{"compound": "non-crystalline In–Ga–Zn oxide with [In]:[Ga]:[Zn] = 3:2:1", "system": "O atom (bonded to 2 In and 1 Zn; 2.95 Å from the defect) at interstitial H (charge -1; as a hydroxyl; nearest metals In at 2.5 Å, In at 2.6 Å, Ga at 2.6 Å, In at 2.6 Å and In at 2.8 Å)", "method": "DFT (r2SCAN)", "remark": "such values missed their lab check; a learned potential made the glass; it may ionize in a larger cell; metals trap two of the electrons, and in HSE06 such forms are almost never as stable as charge +1", "¹⁷O NMR quadrupolar coupling parameter C_Q [MHz]": 3.99, "electric field gradient asymmetry parameter": 0.43}
{"compound": "a-InGaO (In:Ga = 1:5)", "system": "O atom (bonded to 1 In and 2 Ga at 1.85 to 2.07 Å), quenched, defect-free, sample ID 6", "method": "LAK on r2SCAN geometries", "remark": "such values missed their lab check; a learned potential made the glass", "¹⁷O NMR quadrupolar coupling parameter C_Q [MHz]": 5.68}
{"compound": "amorphous InGaZnO4 generated with a cooling rate of 270 K/ps", "system": "O atom (bonded to 4 Zn; 3.09 Å from the defect) at an O vacancy with one H 4.0 Å away (charge +1; as H on metal; the missing O was bonded to 1 In and 2 Zn; the metals nearest to the vacant site are Zn at 1.8 Å, In at 2.2 Å, Zn at 2.3 Å, In at 2.8 Å and Ga at 3.1 Å)", "method": "HSE06 on r2SCAN geometries", "remark": "such values missed their lab check; a learned potential made the glass; includes a lasting rearrangement of the glass", "¹⁷O NMR quadrupolar coupling parameter C_Q [MHz]": 4.21}
{"compound": "amorphous In-Zn oxide (In:Zn = 5:1)", "system": "O atom (bonded to 3 In and 1 Zn; to 2 In and 1 Zn without the defect; 3.65 Å from the defect) at an O vacancy (charge +2; the missing O was bonded to 3 In; nearest metals In at 2.2 Å, In at 2.4 Å, In at 2.7 Å, Zn at 2.9 Å and In at 3.4 Å)", "method": "HSE06 on r2SCAN geometries", "remark": "such values missed their lab check; a learned potential made the glass", "¹⁷O NMR quadrupolar coupling parameter C_Q [MHz]": 3.73}
{"compound": "amorphous Ga-Zn oxide (Ga:Zn = 5:1)", "system": "O atom (bonded to 2 Ga and 1 Zn; 2.85 Å from the defect) at an O vacancy (charge 0; the missing O was bonded to 3 Ga; nearest metals Ga at 1.5 Å, Ga at 1.5 Å, Ga at 2.0 Å, Ga at 3.2 Å and Zn at 3.3 Å)", "method": "LAK on r2SCAN geometries", "remark": "such values missed their lab check; a learned potential made the glass", "¹⁷O NMR quadrupolar coupling parameter C_Q [MHz]": 5.09}